Calculated properties

## MnNi₃Zn₂ in P3̄m1, trigonal, (101̄0) facet, 7.0 Å film
HSE12 results
net moment: 1.08 μB per atom

## Ta₃FeCo₇Sn in R3m, rhombohedral
PBEsol results
net moment: 0.37 μB per atom

## RbFeO₆I in P312, trigonal
PBEsol results
net moment: 0.22 μB per atom

## LiFePb₂O₆ in R3, rhombohedral
SCAN results
remark: doubtful: the run may have ended in a false, metastable or unconverged electronic or spin state
net moment: 0.12 μB per atom

## D019 Fe3Ge in P63/mmc
optPBE-vdW results
net moment: 1.54 μB per atom
measured: saturation moment per atom = 1.65 μB (ε (hexagonal))

## Ti₂Co₃Al in Cmmm, orthorhombic
PBEsol results
net moment: 0.29 μB per atom

## Pd5Ni in R32
r2SCAN results
net moment: 0.45 μB per atom

## Fe₄Al₃ in I4/mmm, tetragonal
r2SCAN-L results
net moment: 1.25 μB per atom

## MnPtS₄ in P2/m, monoclinic
LDA (VWN)+U results
net moment: 0.50 μB per atom

## Fe₂Pt₂Ni₃ in C2/m, monoclinic
r2SCAN results
net moment: 1.28 μB per atom

## MnPt2Cu6 in C2/m
BEEF-vdW results
remark: not the ground state
net moment: 0.43 μB per atom

## CaScTaIr₂, thin (100)-oriented layer, about 9 Å thick, with Rh for the outermost Ir
HSE06 results
net moment: 0.10 μB per atom